Within HSE06 hybrid DFT, Cd2Zn4S2Te3Se in Cm is found to have an energy of mixing from CdZn2STe2 and CdZn2SSe2 in the P3m1 structure of 5.264 meV/atom.